Calculated properties

crystal & space group & case & method & remark & result \\
\hline
corundum (aluminum(III) oxide) & - & interstitial Ru (Ru_i), net spin 1 μB at charge +1 and 2 μB at charge 0 & DD-r2SCAN & the spin is unsure; such values missed their lab check & emission FWHM at 0 K for electron capture in charge state +1 0.86 eV; free-to-bound emission linewidth at 0 K (hole capture in charge state 0) 0.77 eV \\
monoclinic hafnium(IV) oxide & - & N–N defect pair (NO–NO), charge +2, at a 3-fold site of O, C1 symmetry & RPBE at r2SCAN's lattice & the ground state's spin is unsure & nitrogen–nitrogen bond distance in the defect centre 1.276 Å \\
reaction Rh(EtCp)(cod)* + O* → Rh(cod)* + cyclo[C(CH2CH3)(O)CHCHCHCH]* on Rh(111) & - & cod: 1,5-cyclooctadiene & rev-vdW-DF2 & this method missed its lab check; the path may rise further; only an estimate, as no saddle converged & activation barrier with respect to the separately adsorbed reactants 0.67 eV \\
ZrO2 with the monoclinic P21/c structure, Al acceptors on 6.25% of the cation sublattice, O-site vacancies (1.56%) providing charge compensation & - & stress-free, one quasi-random Zr30Al2O63 cell & r2SCAN+rVV10 & - & average effective coordination number of Al 5.2; mean interatomic distance from Al to its bonded neighbors 1.921 Å; average effective coordination number of Zr 6.5; mean interatomic distance from Zr to its bonded neighbors 2.132 Å; average effective coordination number of O 3.3; mean interatomic distance from O to its bonded neighbors 2.118 Å \\
amorphous phase of In-Ga-Zn-O with 2:1:3 cation stoichiometry & - & In atom (bonded to 5 O; 3.25 Å from the defect) at interstitial H (charge +1; as a hydroxyl; nearest metals In at 2.3 Å, Zn at 2.5 Å, In at 2.6 Å, Zn at 3.0 Å and In at 3.1 Å) & r2SCAN meta-GGA & not checked against measurements; a learned potential made the glass; without the cell's charged background, about 0.2 eV higher per unit of positive charge; with the core hole its sign may differ & initial-state chemical shift of the In 1s binding energy from its mean in the defect-free film -0.12 eV; In 1s binding energy shift without final-state effects, relative to the same atom in the absence of the defect 0.02 eV \\
reaction Ru(C2H5)Cp(CO)2(g) + 16 O3(g) → Ru(s) + 9 CO2(g) + 5 H2(g) + 16 O2(g) & - & - & r2SCAN+rVV10//rev-vdW-DF2 & this method missed its lab check, putting depositions too far uphill & ZPE-uncorrected reaction energy (electronic energies only) -60.24 eV; ΔrG at 200 °C, pi = 1 bar for every gas -69.05 eV; ΔrG at 300 °C, pi = 1 bar for every gas -70.77 eV; ΔrG at 400 °C, pi = 1 bar for every gas -72.46 eV \\
otherwise hydrogen-terminated Si(001) 2x1 surface with non-rebonded SB-type steps & - & reaction SiH3* + H* → SiH2* + H2(g) (elimination from an adsorbed fragment; the group's H leaves with the other site's H) at two neighbouring atoms of a step's edge (Si-SiH3 and Si-H), 4.73 nm² cell & RPBE//r2SCAN+rVV10 & not checked against measurements; other bonds change too; the path's product lies well above the lowest & ΔE to the non-interacting products (reaction energy) 1.96 eV; reaction energy to the adsorbed products, before desorption 1.97 eV; product desorption energy -0.01 eV \\
gas-phase dissociative electron attachment e⁻ + SiH3CH2SiH2Me → SiH3CH2SiH2 + CH3⁻ & - & parent molecule: 1,3-disilabutane & ωB97M-V//ωB97X-D3(BJ) & not checked against measurements & thermochemical onset at 0 K 3.80 eV \\
amorphous form of InGaZnO4 & - & O atom (bonded to 2 In and 1 Ga; to 2 In, 1 Ga and 1 Zn without the defect; 3.75 Å from the defect) at interstitial H (charge -1; as H on metal; nearest metals Ga at 1.6 Å, Zn at 2.0 Å, Ga at 2.8 Å, In at 3.0 Å and Ga at 3.3 Å) & r2SCAN meta-GGA & such values missed their lab check; a learned potential made the glass; usually not the lowest form at this charge; includes a lasting rearrangement of the glass & electric quadrupole coupling constant C_Q of the O-17 nucleus 4.91 MHz; EFG asymmetry parameter η 0.33 \\
the reaction SiCl3F* → SiCl2F* + Cl* on Ni/Si-terminated NiSi(111) & - & - & optB88-vdW//rev-vdW-DF2 & the same calculation in rev-vdW-DF2 missed its lab check & forward activation barrier from the adsorbed reactant 0.59 eV; Ea,app (from the gas-phase reactant) 0.09 eV \\
gas-phase ligand exchange Ir(acac)(CO)2 + AlH3 → IrH(CO)2 + AlH2(acac) & - & acac: acetylacetonate & ωB97M-V//ωB97X-D3(BJ) & not checked against measurements; part of the path wasn't followed, so the barrier may be higher & ΔHTS (298 K, singlet, step 1 of 2, vs. separated reactants) -61.9 kJ/mol \\
elementary step *BN → *B + *N on the Al-terminated (100) surface of RuAl & - & - & optB88-vdW//rev-vdW-DF2 & the same calculation in rev-vdW-DF2 missed its lab check & forward activation barrier from the adsorbed reactant 2.28 eV \\
gaseous HfH(CH3O)(MeCp)2 & - & - & ωB97X-D3(BJ) & - & dipole moment 2.37 D \\
gaseous ZrCl(OMe)3⁻ & - & doublet, anion of: chlorotrimethoxozirconium & ωB97X-D3(BJ) & the ion is at best metastable & ZPE 3.376 eV \\
sublimation Zn2(C7H12NS2)4(s) → Zn2(C7H12NS2)4(g) (C7H12NS2 has SMILES CC1CCN(C(=S)[S-])CC1) & - & molecular crystal, space group P-1, 1 formula unit per primitive cell & r2SCAN+rVV10//rev-vdW-DF2 & the same calculation in rev-vdW-DF2 missed its lab check on differences between like compounds & static-lattice sublimation energy 279.4 kJ/mol; estimated sublimation enthalpy ΔH_sub at 298 K (static ΔE_sub − 2RT) 274.5 kJ/mol \\
β-Si3N4(0001) terminated with 6.0 NH2 and 6.0 NH groups per nm² & - & reaction N-SiH(NMe2)2* + N2H4 → N-SiH(NMe2)(NHNH2)* + HNMe2 (co-reactant's ligand exchange; following N-H* + SiH(NMe2)3 → N-SiH(NMe2)2* + HNMe2; the grafted Si is bonded to one NH of the surface), 1.50 nm² cell & r2SCAN+rVV10 & this method missed its lab check on barriers; a higher saddle may lie on the way & surface reaction barrier from the adsorbed reactant, E_act 1.55 eV; ΔE‡ measured from the infinitely separated reactants 1.04 eV; Eb,rev referenced to the adsorbed products 1.29 eV; energetic span δE, max(Ej − Ei) with state j after state i, desorption included 1.55 eV \\
OH-terminated amorphous SiO2 (4.1 OH/nm²) & - & reaction O-H* + O-Ru(EtCp)* → (O)2Ru* + EtCpH (later ligand exchange; following O-H* + Ru(EtCp)(dmpd) → O-Ru(EtCp)* + Hdmpd; the grafted Ru is bonded to one O and one OH of the surface; dmpd = 2,4-dimethylpentadienyl), 1.45 nm² cell & transition-state theory on RPBE//r2SCAN+rVV10 & r2SCAN+rVV10 missed its lab check on barriers; a spin crossing wasn't calculated; may be largely strain; one patch of a glass that a learned potential made; the products lie above the transition state & lg(k/s⁻¹) at 100 °C 0.4; lg(k/s⁻¹) at 200 °C 3.0; lg(k/s⁻¹) at 300 °C 4.7; lg(k/s⁻¹) at 400 °C 5.9 \\
In-Zn-O in the amorphous phase (In:Zn at. ratio 1:5) & - & O atom (bonded to 4 Zn; 3.81 Å from the defect) at interstitial H (charge +1; as a hydroxyl; nearest metals Zn at 2.4 Å, In at 2.8 Å, Zn at 2.8 Å, Zn at 2.8 Å and In at 2.9 Å) & r2SCAN meta-GGA & not checked against measurements; a learned potential made the glass; includes a lasting rearrangement of the glass; without the cell's charged background, about 0.2 eV higher per unit of positive charge; with the core hole its sign may differ & initial-state chemical shift of the O 1s binding energy from its mean in the defect-free film -0.11 eV; O 1s binding energy shift without final-state effects, relative to the same atom in the absence of the defect 0.00 eV \\
originally adsorbate-free Ge(100) with buckled dimer rows in p(2×2) order, with 12.5 N nm⁻² added by adsorption & - & 1.28 nm² cell & HSE06//r2SCAN+rVV10 & a rebuilt layer, which a real surface needn't reach; r2SCAN+rVV10 missed its lab check on level shifts & E_HOMO of the slab's top half (vs. vacuum level) -5.42 eV; lowest unoccupied eigenvalue of the upper half of the slab, aligned to the vacuum level -3.71 eV \\
co-substituted layered hexagonal GaN (no buckling allowed) with Zn at a cation fraction of 2.08% and O at an anion fraction of 2.08% & - & stress-free, one quasi-random Ga47ZnN47O cell & DFT (PBEsol) & not checked against measurements & total energy relative to the wurtzite structure 455.4 meV per formula unit \\
gas-phase reaction ZnH(OMe) → ZnH2 + HCHO & - & - & transition-state theory on ωB97M-V//PBE0-D3(BJ) & not checked against measurements & log10 k_uni (s⁻¹) in the high-pressure limit at 200 °C -4.2; log10 k_uni (s⁻¹) in the high-pressure limit at 300 °C -1.2; log10 k_uni (s⁻¹) in the high-pressure limit at 400 °C 1.0 \\
gadolinium- and fluorine-doped tetragonal ZrO2 (space group P42/nmc) with Gd on 3.12% of the cation sites and F on 1.56% of the anion sites & - & stress-free, one quasi-random Zr31GdO63F cell & r2SCAN meta-GGA & not checked against measurements & shortest pseudocubic lattice parameter 5.106 Å; intermediate axis length of the pseudocubic unit cell 5.106 Å; long-axis lattice parameter of the pseudocubic cell 5.239 Å \\
gaseous HBr & - & name: hydrogen bromide & PBE0-D3(BJ)//ωB97X-D3(BJ) & not checked against measurements & AIE 11.49 eV \\
3C-carborundum & F-43m & Y on the C site (YC), charge +3, Y relaxed off the site, no free-carrier scattering, 1e20 defects/cm³ & HSE06 (partly with r2SCAN force constants) + T-matrix and Boltzmann transport & the same calculation in r2SCAN missed its lab check on dopants that give free carriers; the defect's scattering is probably a little low; may not be converged in the phonon mesh; from a small supercell, whose images affect the defect strongly & 200 K lattice thermal conductivity 168 W/mK; 400 K lattice thermal conductivity 117 W/mK; 600 K lattice thermal conductivity 93.0 W/mK \\